Simulation summary

Q: What does hybrid DFT (HSE06) give for arsenic in an interstitial position in B-Ta2O5 (remark: a lower state may be missing; a less sure level; the host's gap is unsure; this method missed its lab check)?
A: The ε(3+/-) − Ev is 3.72 eV and the Ec − ε(3+/-) is 1.04 eV.

Task: estimate the hybrid DFT (HSE06) result for a boron-on-indium substitution in InAl7N8 (Cm, No. 8) (alloy with ordered site occupancies) (remark: a charge may not be stable; the host's gap may be too narrow).
Answer: ε(2+/0) − Ev 0.03 eV and Ec − ε(2+/0) 4.52 eV

Q: What does DD-RSH-CAM give for titanium in an interstitial position in zinc-blende ZnSe (F-43m, No. 216) (remark: a lower state may be missing; less sure for a partly filled d or f shell; this method missed its lab check)?
A: The ε(2+/+) − Ev is 2.10 eV and the Ec − ε(2+/+) is 0.98 eV.

Task: estimate the r²SCAN with HSE06 band edges result for a rhenium-on-gallium substitution in β-Ga2O3 (C2/m, No. 12) (4i Wyckoff site, 6 O neighbours, mean distance 2.00 Å) (remark: spin-orbit coupling matters here, and is left out; less sure for a partly filled d or f shell; the host's gap may be too narrow).
Answer: ε(2+/+) − Ev 1.81 eV and Ec − ε(2+/+) 2.38 eV

Task: estimate the hybrid DFT (HSE06) result for B on Si's site next to Zn on Si's site in diamond cubic Si (Fd-3m) (in its lowest form at each charge) (remark: the pair may not be bound).
Answer: ε(-/2-) − Ev 0.82 eV, pressure coefficient of ε(-1/-2) − EV -32 meV/GPa and pressure dependence of the (-1/-2) level depth below EC, d(EC − ET)/dP 15 meV/GPa

Q: What does hybrid DFT (HSE06) give for substitutional iridium in cubic diamond (C) (remark: spin-orbit coupling matters here, and is left out; less sure for a partly filled d or f shell; the host's gap may be too narrow)?
A: The ε(+/0) − Ev is 3.19 eV, the Ec − ε(+/0) is 2.11 eV, the ε(0/-) − Ev is 4.28 eV and the Ec − ε(0/-) is 1.02 eV.

Q: What does DD-RSH-CAM give for a rhenium-on-magnesium substitution in MgO (Fm-3m, No. 225) (remark: spin-orbit coupling matters here, and is left out; less sure for a partly filled d or f shell; the carriers may be the host's own; a charge may not be stable; the host's gap may be too wide)?
A: The ε(4+/3+) − Ev is 1.30 eV and the Ec − ε(4+/3+) is 7.23 eV.

Task: estimate the DFT (r2SCAN) result for an extra Sn atom in fluorosilicate glass (SiOF) with 7% F (mean over cells' lowest sites) (remark: not checked against measurements; the glass is a bond-switching model).
Answer: ε(2+/+) − Ev 2.29 eV and ε(+/0) − Ev 3.84 eV